Simulation summary

We ran HSEsol on hexagonal LaSbAs in #187 and found that its electronic DOS in a window of about ±0.2 eV centered on the Fermi energy is 0.462 states/eV per atom. When tetragonal Au2TiHf in #99 (-1.5% (001) biaxial strain) is calculated with r2SCAN+D3(BJ)-ATM, the electronic DOS in a window of about ±0.2 eV centered on the Fermi energy is 0.480 states/eV per atom, the mean Fermi velocity ⟨vF⟩ is 4.693 10⁵ m/s, the ΔE vs. the undeformed cell is 5.005 meV atom⁻¹ and the average in-plane stress (tensile positive) is -2.947 GPa. We ran PBEsol+U on Mg2ZnCu2O5 in Imm2 and found that its electronic DOS in a window of about ±0.2 eV centered on the Fermi energy is 0.248 states/eV per atom, its spin polarization near the Fermi level is -84.18 % and its largest local magnetic moment (spin contribution) is 0.495 μB. We ran LAK on hexagonal Mo3Ti3Ge2Si in #189 (uniaxially strained by +2% along [0001], zero transverse strain) and found that its electronic DOS in a window of about ±0.2 eV centered on the Fermi energy is 0.811 states/eV per atom, its ΔE vs. the undeformed cell is 4.397 meV atom⁻¹ and its σ (uniaxial, tension positive) is 4.680 GPa. We ran vdW-DF-C09 on tetragonal SnCu2Ni in #123 and found that its electronic DOS in a window of about ±0.2 eV centered on the Fermi energy is 0.450 states/eV per atom and its mean Fermi velocity ⟨vF⟩ is 6.965 10⁵ m/s. When CdSnSe2 in P4/mmm (on the lattice of CdPbSe2) is calculated with SCAN+rVV10, the electronic DOS in a window of about ±0.2 eV centered on the Fermi energy is 0.166 states/eV per atom and the mean Fermi velocity ⟨vF⟩ is 7.414 10⁵ m/s. We ran DFT-r2SCAN on trigonal V6N in #162 (fixed Mn6N cell) and found that its electronic DOS in a window of about ±0.2 eV centered on the Fermi energy is 1.153 states/eV per atom. When SrZn4 in I4/mmm is calculated with WC, the electronic DOS in a window of about ±0.2 eV centered on the Fermi energy is 0.363 states/eV per atom. We ran BEEF-vdW on cubic PbAuNi2 in #225 and found that its electronic DOS in a window of about ±0.2 eV centered on the Fermi energy is 0.765 states/eV per atom, its mean Fermi velocity ⟨vF⟩ is 4.704 10⁵ m/s, its arithmetic mean of the Voigt and Reuss shear moduli is 24.13 GPa, its VRH Young's modulus is 67.21 GPa, its elastic stiffness constant C11 is 117.4 GPa and its elastic stiffness constant C12 is 97.60 GPa. We ran DFT-PBEsol on rhombohedral Nb5Ta2 in #166 and found that its electronic DOS in a window of about ±0.2 eV centered on the Fermi energy is 1.429 states/eV per atom, its arithmetic mean of the Voigt and Reuss shear moduli is 43.12 GPa, its VRH Young's modulus is 120.2 GPa, its elastic stiffness constant C11 is 241.8 GPa, its elastic stiffness constant C12 is 159.2 GPa and its elastic stiffness constant C13 is 164.6 GPa. When tetragonal AgPd3Hf2 in #99 (uniaxially strained by +1% along [001], zero transverse strain) is calculated with MS2, the electronic DOS in a window of about ±0.2 eV centered on the Fermi energy is 0.380 states/eV per atom. We ran AM05 on Ca2HfZrP4 in P2/m and found that its electronic DOS in a window of about ±0.2 eV centered on the Fermi energy is 0.145 states/eV per atom.